Within AM05, K₃TaSe₄ [I4̄2m] is found to have a calculated bandgap of 2.5 eV. Within WC, Pt₃Fe₂Co [Pmm2] is found to have a calculated bandgap of 0.0 eV. Pb2SnO4 [I4/mmm] (on the lattice of Ba2SnO4) was studied in DFT-LDA, where its calculated bandgap equals 1.8 eV. Sc5In2N7 [C2/m] (C2/m order with 33% unlike pairs) was studied in WC, where its calculated bandgap equals 0.6 eV. Pb₃CdS₂Se₂ [R3m] (biaxial ε_∥ = -2.25%, (112̄0) plane) was studied in r2SCAN meta-GGA, where its calculated bandgap equals 0.8 eV. Within revPBE0, Y₂SiCrO₈ [I4̄] (P = 4 GPa) is found to have a calculated bandgap of 2.8 eV. Within HSE06 hybrid DFT, HgAt [Fm3̄m] is found to have a calculated bandgap of 0.0 eV. Within r2SCAN meta-GGA, Pb2LaTaO6 [C2/m] is found to have a calculated bandgap of 2.3 eV.